Computed values

Sn2PtSe6 (space group C2/m); hybrid DFT (HSE06); computed electronic band gap: 1.05 eV
(001) Sc6Ru5Ag surface (space group Immm), 20.2 Å thick; DFT (r2SCAN); specific surface energy: 2.15 J/m^2
Hf4AlP (space group I422); WC; N(E) within ~0.4 eV of EF: 0.502 states/eV per atom
Mg2C3 (space group C2/m), cadmium on the magnesium site, 1/24 substitution; DFT (LDA); computed maximum bandgap in the neighbourhood of the Fermi energy: 1.489 eV; computed ε(lowest unoccupied) − ε(highest occupied): 1.489 eV